First-principles data

- Pb3La5As in P63/mcm: r2SCAN meta-GGA density 7.68 g/cm³, decomposition energy (negative if stable) 16 meV/atom, cohesive energy of the solid 4.49 eV per atom, N(EF) 0.15 per eV per atom
- Mo2P3 in Cmc21: r2SCAN meta-GGA net magnetization 0.0 Bohr magnetons per atom
- MoN in P-6m2: r2SCAN meta-GGA heat of formation -0.5 eV per atom; vs experimental value: MoN (phase not stated): formation enthalpy -70 kJ/mol
- TcTiO4 in P2/c: r²SCAN+U density 5.47 g/cm³, decomposition energy (negative if stable) 31 meV/atom